CdRhF6 (R-3), on the lattice of HgRhF6 | vdW-DF-C09 | density of states within about 0.2 eV of the Fermi level: 0.851 states/eV per atom | spin polarisation near the Fermi level: -95.16 % | largest spin moment on one atom: 0.637 μB
orthorhombic Ba1 Ca1 Sr2 Te4 (Cmmm) | TASK | hole mass (harmonic mean over directions): 0.444 m_e
tetragonal Pb6 Se7 Sn1 (I4/mmm) | DFT (PBEsol) (remark: without LO-TO splitting) | highest zone-center phonon: 147 cm-1
tetragonal O8 Si2 Ti1 Zr1 (I-4m2) | DFT (r2SCAN) | density: 4.315 g/cm³ | mean distance to the nearest neighbour: 1.697 Å | lattice constant a: 6.474 Å | lattice constant c: 5.936 Å | mean distance from Zr to its 8 nearest neighbours: 2.183 Å | mean distance from Ti to its 8 nearest neighbours: 2.126 Å
Sr2CrTaO6 (I4/m) | PBEsol+DMFT (remark: not the ground state) | theoretical band gap: 2.82 eV
hexagonal Ca1 Li1 P1 (P63/mmc) | DFT (PBEsol) | lowest optical phonon at the zone centre (negative if imaginary): 91.87 cm⁻¹
monoclinic Ge1 N2 O8 Sr1 (C2/m) | CAM-B3LYP | theoretical band gap: 8.47 eV
cubic Fe1 Ge1 Mn2 (F-43m) | DFT-LDA (remark: doubtful) | formation energy: -0.16 eV/atom
tetragonal Co1 Zr5 (P4/mmm) | PBEsol+SOC | density of states within about 0.2 eV of the Fermi level: 1.125 states/eV per atom
tetragonal Ca1 Ir2 Ti2 (I4/mmm), P = 2.5 GPa | rMS-RPBEl | volume: 19.2 Å³/atom
rhombohedral Cu1 Ge1 P1 S1 (R3m), [1-100]–[11-20] shear strain: +1.12% | DFT (r2SCAN) (remark: without LO-TO splitting) | highest zone-center phonon: 408 cm-1
tetragonal Mg2 Sn2 Sr1 (I4/mmm) | DFT (r2SCAN) | volume: 28.2 Å³/atom
Zr2Te (P63/mmc), on the lattice of Zr2Se | SCAN | density of states within about 0.2 eV of the Fermi level: 0.379 states/eV per atom
rhombohedral Au1 Pt4 (R-3m) | EAM (force field) | lowest optical phonon at the zone centre (negative if imaginary): 33.69 cm⁻¹
GaAl2N3 (I4/mmm), -2.4% biaxial strain in the (001) plane | DFT (PBEsol) (remark: doubtful) | lattice thermal conductivity along the c axis at 300 K: 20.97 W/(m K)
rhombohedral C2 Nb2 Zr1 (R-3m) | MACE-MPA-0 (machine-learned potential) | shear modulus (Hill average): 113.6 GPa | Young's modulus (Hill average): 294.9 GPa | elastic constant C11: 439.6 GPa | elastic constant C12: 155.7 GPa | elastic constant C13: 150.4 GPa | elastic constant C33: 400.3 GPa
cubic Al2 Pd1 (Fm-3m), [110]–[001] shear strain: +6.75% | DFT (r2SCAN) | mean distance to the nearest neighbour: 2.525 Å | shortest distance from Pd to its first shell of neighbours: 2.525 Å | longest distance from Pd to its first shell of neighbours: 2.592 Å
MgHfAg4 (Cmmm) | optB88-vdW | formation energy: -0.13 eV/atom
cubic In1 O3 Sr1 (Pm-3m) | hybrid DFT (HSE06) | theoretical band gap: 0.00 eV
trigonal Pt2 Se6 Ti1 (P-3m1), P = 8 GPa | rVV10 | density of states within about 0.2 eV of the Fermi level: 0.304 states/eV per atom
rhombohedral Br6 Cu2 Sn1 (R-3), P = 2 GPa | HSE06+D3 | theoretical smallest direct gap: 1.711 eV
MgY3N (Pm-3m), +1.5% biaxial strain in the (001) plane | DFT (r2SCAN) | density: 4.282 g/cm³ | mean distance to the nearest neighbour: 2.646 Å | shortest distance from Mg to its first shell of neighbours: 3.456 Å | longest distance from Mg to its first shell of neighbours: 3.502 Å | strain normal to the (001) plane: -1.180 %
LaLuCu2O2Se2 (P4mm) | MACE-MPA-0+D3(BJ) (machine-learned potential) | lowest optical phonon at the zone centre (negative if imaginary): 38.77 cm⁻¹
trigonal Ga1 In1 O6 Sc2 (P-3m1), P = 6 GPa | hybrid DFT (HSE06) | theoretical band gap: 4.02 eV
hexagonal C1 Ga1 Zr2 (P63/mmc) | r2SCAN+SOC | volume: 17.0 Å³/atom
La2CoSn (R3m) | DFT-LDA | mean Fermi velocity: 2.257 10⁵ m/s
hexagonal C2 Ga1 Sn1 Zr4 (P-6m2) | hybrid DFT (HSE06) | elastic constant C33: 259.1 GPa | elastic constant C44: 100.9 GPa | Poisson's ratio (Hill average): 0.207 | longitudinal speed of sound in a polycrystal: 6.335 km/s | transverse speed of sound in a polycrystal: 3.850 km/s | elastic Debye temperature: 489.0 K
tetragonal Al1 Ta1 Ti1 W1 (P4mm) | rSCAN | density of states within about 0.4 eV of the Fermi level: 0.530 states/eV per atom
Hf2Nb4CN5 (P3m1) | PET-MAD-S 1.6 (machine-learned potential) | bulk modulus: 242 GPa
cubic ZnS, +1.6% equibiaxial strain in (110) | DFT (PBEsol) | energy relative to the unstrained cell: 4.459 meV/atom | mean in-plane stress, positive in tension: 2.299 GPa
orthorhombic Ca1 Hf2 O6 Pb1 (Imm2), under biaxial strain of +3% in the (100) plane, other dimensions fixed | SevenNet-0 (machine-learned potential) | energy relative to the unstrained cell: 27.55 meV/atom | mean in-plane stress, positive in tension: 10.05 GPa
rhombohedral Al3 In1 O6 (R-3) | DFT (PBEsol) | elastic Debye temperature: 721.8 K